Simulation summary

At the DFT-r2SCAN level, half-Heusler ScNiSb shows a density of 6.67 g/cm³, an energy above competing phases of -237 meV/atom and a cohesive energy of 4.71 eV/atom.
At the DFT-r2SCAN level, monoclinic NiPd3Ge3As (Pm) shows a formation energy of -0.34 eV/atom.